DFT (r2SCAN) run on tetragonal Rb2TeBr2F4 (#139) finished: optical dielectric constant calculated with r2SCAN = 2.96
hybrid DFT (HSE06) run on hexagonal lanthanum scandium chloride La2ScCl9 (#173) finished: formation enthalpy = -2.5 eV/atom
DFT (PBE) run on orthorhombic DyMg7 intermetallic (#63) finished: bulk modulus = 38 GPa
r²SCAN+rVV10 run on CsCo2NbO6 (C2/m) finished: bulk modulus = 67 GPa
PBEsol+DMFT at 600 K with a fixed double counting, paramagnetic run on NaCo4S5 (R-3m), double counting: fixed, kelvin: 600 finished: PM-state E_gap (DMFT) = 0.0 eV, DFT+DMFT mass enhancement factor = 2.5, DMFT electronic specific heat coefficient per formula unit = 58.8 mJ/(mol K²), largest long-time local moment (z component, paramagnetic DMFT) = 1.3 μB, maximum DMFT instantaneous local moment √⟨m_z²⟩ = 1.84 μB
DFT (r2SCAN) run on rhombohedral Li2MnNi4Ga3 intermetallic (#160) finished: mass per unit volume = 7.08 g/cm^3, energy relative to competing phases = 1 meV/atom, energy of cohesion = 3.71 eV/atom, Fermi-level density of states = 0.37 per eV per atom
r²SCAN, under hydrostatic pressure run on monoclinic thorium vanadium sulfide Th2VS5 (#15) finished: bulk modulus under hydrostatic pressure = 90 GPa
r²SCAN+rVV10 run on tetragonal silver bismuth telluride AgBiTe2 (#123) finished: mass per unit volume = 8.10 g/cm^3, energy relative to competing phases = 120 meV/atom, energy of cohesion = 2.76 eV/atom, Fermi-level density of states = 0.28 per eV per atom [measured: AgBiTe2 (room-temperature phase, hexagonal): density 8.3 g/cm³ (298 K, not thermodynamically stable, X-ray)]